DFT results

r2SCAN+rVV10 predicts that (cyclopentadienyl)tris(dimethylamido)hafnium adsorbed on a full inhibitor layer of trimethoxy(phenyl)silane (bound by SiPh(OMe)3 + H* → SiC8H11O2* + CH4O; 2.5 per nm²) on a-HfO2 with an OH site density of 6.7 sites/nm² (1.19 nm² supercell) (remark: not checked against measurements; one patch of a glass that a learned potential made) has a molecular adsorption energy (negative if bound) of -0.79 eV.

optB88-vdW//r2SCAN+rVV10 predicts that tricarbonyl(trimethylenemethane)ruthenium adsorbed on a full inhibitor layer of 1-octanethiol (bound by OctSH → C8H17S* + ½ H2; 5.6 per nm²) on clean TiN(100) surface (1.78 nm² supercell) (remark: not checked against measurements) has a molecular adsorption energy (negative if bound) of -0.42 eV.

rev-vdW-DF2//r2SCAN+rVV10 gives tricarbonyl(trimethylenemethane)ruthenium adsorbed on a full inhibitor layer of thiophene (bound by thiophene → C4H3S* + ½ H2; 4.7 per nm²), less one molecule per cell, on clean Cu(111) surface (1.48 nm² supercell) (remark: not checked against measurements; the inhibitors move aside, over an unknown barrier) a molecular adsorption energy (negative if bound) of -0.56 eV.

r2SCAN+rVV10 gives H2O adsorbed on a full inhibitor layer of 1-hexyne (bound by BuCCH → C6H9* + ½ H2; 6.3 per nm²) on bare Ru(0001) (1.57 nm² cell) (remark: this method missed its lab check on layers' densities and losses) a molecular adsorption energy (negative if bound) of -0.17 eV.

rev-vdW-DF2//r2SCAN+rVV10 predicts that MoO2Cl2 adsorbed on a full inhibitor layer of aniline (bound by aniline → C6H6N* + ½ H2; 3.5 per nm²), less one molecule per cell, on O-precovered W(110) (θ = 0.5 ML, threefold hollows, 2×1 structure) (1.70 nm² supercell) (remark: not checked against measurements) has a molecular adsorption energy (negative if bound) of -2.13 eV.

rev-vdW-DF2//r2SCAN+rVV10 predicts that tetrakis(ethylmethylamido)hafnium adsorbed on amorphous SiO2 with 4.1 F per nm² (1.45 nm² cell) (remark: not checked against measurements; one patch of a glass that a learned potential made; the slab has a lower form) has a molecular adsorption energy (negative if bound) of -1.07 eV.